formula & space group & system & method & remark & result \\
\hline
rhombohedral ordered Sn₀.₅Ge₀.₅Te & No. 160 & - & DFT-r2SCAN & - & calculated smallest direct gap 1.153 eV \\
(110) orthorhombic iron monoaluminide surface & No. 74 & d_slab = 9.6 Å & DFT-r2SCAN & - & work function 4.3 eV \\
tetragonal BaTiNiAs₂ & No. 119 & neutral vacancy on the As sublattice, 25-site supercell & DFT-PBEsol & - & calculated gap between filled and empty levels 0.000 eV \\
trigonal ordered HfSe₁.₄Te₀.₆ & No. 156 & vanadium dopant on a Hf site (site 5 of 5), 1/15 substitution & BEEF-vdW & doubtful: it includes the strain energy of another functional's geometry & substitution energy 1.9 eV \\
ZrTiNi2InSb & Fdd2 & - & HSEsol & - & hole mass (harmonic mean over directions) 0.709 m_e \\
monoclinic ScFe₅Ga₇ & No. 8 & neutral vacancy on the Fe sublattice (next to 3 Fe and 7 Ga), 26-site supercell & DFT-r2SCAN & - & density of states within about 0.4 eV of the Fermi level 0.447 states/eV per atom; spin polarisation near the Fermi level -22.32 %; net spin moment of the cell 20.55 μB; largest spin moment on one atom 2.747 μB \\
trigonal BaIrPtO₆ & No. 149 & - & BLYP & doubtful: the moment doesn't fit the electron count, so bands are partly filled on this k-mesh & largest spin moment on one atom 1.170 μB \\
(10-10) hexagonal ZrNi₂Si surface & No. 194 & d_slab = 10.2 Å & BEEF-vdW & - & work function 3.9 eV \\
trigonal HfPt₂S₃Se₃ & No. 156 & neutral S-on-Pt antisite (next to 6 S), 36-site supercell & HSE06+D3(BJ) & - & calculated widest gap near the Fermi level 0.586 eV; calculated gap between filled and empty levels 0.586 eV \\
hexagonal GaB₅N₆ & No. 189 & - & vdW-DF3-opt2 & - & formation energy -1.0 eV per atom \\
tetragonal Ir₄Pt₂Al₃Co₃ & No. 139 & - & DFT-PBEsol & - & density of states within about 0.4 eV of the Fermi level 0.970 states/eV per atom; spin polarisation near the Fermi level -13.57 %; shear modulus (Hill average) 110.7 GPa; Young's modulus (Hill average) 289.9 GPa; highest zone-centre vibration of the computed cell 356.0 cm⁻¹; largest spin moment on one atom 1.669 μB \\
orthorhombic ordered AlAs₀.₈₇₅Sb₀.₁₂₅ & No. 25 & - & DFT-r2SCAN & - & lattice constant a 4.060 Å; lattice constant b 8.126 Å; lattice constant c 11.46 Å \\
tetragonal Nb₉Pd₂₆Ge & No. 139 & - & DFT-r2SCAN & - & density of states within about 0.4 eV of the Fermi level 0.475 states/eV per atom \\
tetragonal RhAl₅ & No. 140 & neutral vacancy on the Al sublattice (9-fold site), 48-atom host supercell, Al-rich regime & r2SCAN+SOC & - & formation energy 1.4 eV \\
(100) orthorhombic ScNbPt₂Sn₂ surface & No. 31 & d_slab = 4.4 Å & DFT-PBEsol & - & mean distance to the nearest neighbour 2.584 Å; distance between the film's outermost nuclei 2.650 Å; shortest distance between two atoms 2.470 Å \\
(010) orthorhombic Sc₃Ir₂Co surface & No. 65 & d_slab = 6.7 Å & DFT-r2SCAN & - & calculated band gap 0.0 eV \\